We ran r²SCAN on the (10-14) surface plane of SrZrN2 [R-3m, rhombohedral] (N termination above SrZr) and found that its tensile surface stress averaged over directions is 2.1 N/m. We ran r²SCAN on the (110) surface plane of NaCl-type ZnSe (ZnSe termination above ZnSe) and found that its tensile surface stress averaged over directions is 0.8 N/m. When the (010) surface plane of InV2O6 [P-1, triclinic] (O termination above V) is calculated with r2SCAN+U, the tensile surface stress averaged over directions is 3.3 N/m. When the (001) surface plane of TmBi2O4Cl [P4/mmm, tetragonal] (half a layer of Cl termination above Bi) is calculated with r²SCAN (remark: 4f levels left out), the tensile surface stress averaged over directions is 0.2 N/m. When the (101) surface plane of Rh2CoSn [I4/mmm, tetragonal] (half a layer of Sn termination above Rh) is calculated with r²SCAN, the tensile surface stress averaged over directions is 2.8 N/m. We ran r2SCAN+rVV10 on the (010) surface plane of ordered Sn0.5Ge0.5Se [Pmc2_1, orthorhombic] (Sn termination above 2 Se) and found that its tensile surface stress averaged over directions is 0.5 N/m. When the (110) surface plane of Ca5Pt3 [I4/mcm, tetragonal] (half a layer of Ca2Pt2 termination above 2 Ca) is calculated with r²SCAN, the tensile surface stress averaged over directions is 1.0 N/m. When the (010) surface plane of anorpiment (As2S3) (S termination above S and As) is calculated with r2SCAN+rVV10, the tensile surface stress averaged over directions is -0.2 N/m. When the (11-1) surface plane of Sr3NiScO6 [C2/c, monoclinic] (2 Sr termination above O) is calculated with r2SCAN+U, the tensile surface stress averaged over directions is 0.9 N/m. We ran r²SCAN on the (10-11) surface plane of Cu2Cr3GeS8 [R-3m, rhombohedral] (half a layer of Cr termination above Cu) and found that its tensile surface stress averaged over directions is -0.2 N/m. When the (001) surface plane of PbSe [Cmcm, orthorhombic] (PbSe termination above PbSe) is calculated with r2SCAN+rVV10, the tensile surface stress averaged over directions is 0.4 N/m. We ran r²SCAN on the (101) surface of YNiAl3 [Pnma] (ending in Al over Al and Y) and found that its tensile surface stress averaged over directions is 1.4 N/m. When the (001) surface plane of Bi2NiO6 [P4_2/mnm, tetragonal] (half a layer of NiO2 termination above BiO2) is calculated with r²SCAN, the tensile surface stress averaged over directions is -0.8 N/m. When the (111) surface plane of rock salt InAs [Fm-3m, cubic] (half a layer of As termination above In) is calculated with r²SCAN, the tensile surface stress averaged over directions is 0.4 N/m. We ran r²SCAN on the (001) surface plane of ScPtGa2 [Cmcm, orthorhombic] (Ga termination above ScPt) and found that its tensile surface stress averaged over directions is 2.2 N/m. We ran r2SCAN+rVV10 on the (10-11) surface plane of Sr3Mg2Cu2Sb4 [P-3m1, trigonal] (Cu termination above Sb, Sr, Mg and Sb) and found that its tensile surface stress averaged over directions is 0.1 N/m.